First-principles data

- Y₃In₂ (P4/mbm): r2SCAN density 5.68 g/cm³, energy above competing phases 51 meV/atom, cohesive energy 3.97 eV/atom, states at Fermi level 0.70 per eV per atom
- Sr3PbTe4 (Pm-3m): r²SCAN+rVV10 density 5.58 g/cm³, energy above competing phases 6 meV/atom, cohesive energy 4.00 eV/atom
- TaRhCu (I4mm): r2SCAN density 13.20 g/cm³, energy above competing phases 51 meV/atom, cohesive energy 6.07 eV/atom, states at Fermi level 0.80 per eV per atom
- Y₈CoPd₇Sb₈ (F4̄3m): r²SCAN+rVV10 density 7.46 g/cm³, energy above competing phases 42 meV/atom, cohesive energy 5.04 eV/atom, states at Fermi level 0.21 per eV per atom
- Ba3YInSb4 (Pnnm): r2SCAN density 5.29 g/cm³, energy above competing phases 40 meV/atom, cohesive energy 3.68 eV/atom
- Sc₂Te₂Se (Fdd2): r²SCAN+rVV10 density 5.06 g/cm³, energy above competing phases 17 meV/atom, cohesive energy 4.83 eV/atom
- Sn₃O₅Te (P2₁): r²SCAN+rVV10 density 6.43 g/cm³, energy above competing phases 42 meV/atom, cohesive energy 4.63 eV/atom, states at Fermi level 0.08 per eV per atom
- YTi4N5 (P1): r2SCAN density 5.40 g/cm³, energy above competing phases 90 meV/atom, cohesive energy 6.54 eV/atom, states at Fermi level 0.36 per eV per atom
- P2O5 (C2/m): r²SCAN+rVV10 density 2.75 g/cm³, energy above competing phases 32 meV/atom, cohesive energy 5.18 eV/atom [experiment: P4O10 (phase not stated): density = 2300 kg/m³, or 2.3 g/cm³ (298 K), cohesive energy = 1612.8 kcal/mol (crystalline, atomization enthalpy at 298 K, thermochemical enthalpies)]
- Ca₈Co₃MnGa₄As₄O₁₂ (P4̄2m): r2SCAN density 4.96 g/cm³, cohesive energy 4.92 eV/atom, states at Fermi level 0.164 per eV per atom
- YPdSbO₅ (P2₁/c), NSP calculation: r2SCAN density 6.65 g/cm³, cohesive energy 5.14 eV/atom
- Ca4Be2As2S3 (P-3m1): r²SCAN+rVV10 density 3.15 g/cm³, energy above competing phases 7 meV/atom, cohesive energy 4.61 eV/atom
- AlCO₂N (C2/c): r2SCAN density 3.35 g/cm³, cohesive energy 5.91 eV/atom
- CaVHSiO₄ (C2/c): r²SCAN+U density 3.50 g/cm³, energy above competing phases 3 meV/atom
- α-divanadium carbide: r2SCAN density 5.84 g/cm³, cohesive energy 6.22 eV/atom, states at Fermi level 0.461 per eV per atom [experiment: V2C (phase not stated): density = 5.665 g/cm³ (X-ray)]
- NaCu₂O₂ (C2/m): r²SCAN+U density 5.18 g/cm³, energy above competing phases -34 meV/atom
- NdInSiO₅ (C2/c), NSP calculation: r2SCAN density 5.64 g/cm³
- CoInTeO5 (P1): r²SCAN+U+rVV10 density 6.44 g/cm³, energy above competing phases 92 meV/atom
- NaCdBi (Pnma): r2SCAN density 6.62 g/cm³, energy above competing phases 12 meV/atom, cohesive energy 1.82 eV/atom, states at Fermi level 0.03 per eV per atom
- NbMoO2 (P21/c): r2SCAN density 7.27 g/cm³, energy above competing phases 90 meV/atom, cohesive energy 6.44 eV/atom, states at Fermi level 0.39 per eV per atom
- BiSbO2Se (I4mm): r²SCAN+rVV10 density 8.11 g/cm³, energy above competing phases 36 meV/atom, cohesive energy 3.83 eV/atom
- Ta₂TcC₂ (P4/nmm): r2SCAN density 13.54 g/cm³, energy above competing phases -40 meV/atom, cohesive energy 8.07 eV/atom, states at Fermi level 0.35 per eV per atom
- ErYO₂(SeO₄) (I4₁/a): r²SCAN+rVV10 density 6.49 g/cm³, energy above competing phases -7 meV/atom
- Mn₃InF₉ (Cm): r²SCAN+U density 3.39 g/cm³